According to r²SCAN, a neutral missing S atom in KY2CuS4 (Cmcm, #63) has a change of the net moment by a vacancy of 0.00 μB.

According to r²SCAN, a neutral missing N atom in CoFeV5N7 (P3m1, #156) has a change of the net moment by a vacancy of 2.11 μB.

According to r²SCAN, a neutral missing Ni atom in Hf4Ni3Pd9 (P-6m2, #187) has a change of the net moment by a vacancy of 0.00 μB.

According to r²SCAN, a neutral missing Se atom in CaLu2HfSe6 (C2/m, #12) has a change of the net moment by a vacancy of 0.00 μB.

At the r²SCAN level, a neutral Al vacancy in Li4GaAl3O8 (R-3m) shows a change of the net moment by a vacancy of 3 μB.

According to r²SCAN, a neutral missing N atom in CuZn19SnGe19N40 (P1, #1) has a change of the net moment by a vacancy of -1 μB.

At the r²SCAN+U level, a neutral missing O atom in NiO2 (R-3m, #166) shows a change of the net moment by a vacancy of 0.00 μB.

At the r²SCAN level, a neutral S vacancy in Dy5AsS5 (C2/m) (remark: 4f moments left out) shows a change of the net moment by a vacancy of 0.00 μB.